DFT results

compound & space group & system & functional & harmonic frequency calculated in the 64-atom host supercell with one k-point [cm-1] \\
\hline
diamond cubic Si & Fd-3m & carbon–gallium defect pair (C(Si)–Ga(Si)), charge -1, C3v symmetry, local vibrational mode: the highest of 2, 2-fold degenerate & RPBE at r2SCAN's lattice & 637 \\